First-principles data

Compound; Space group; Theory; Heat of formation [eV atom⁻¹]
NiPd3Cu2; P-3m1; DFT (PBEsol); -0.03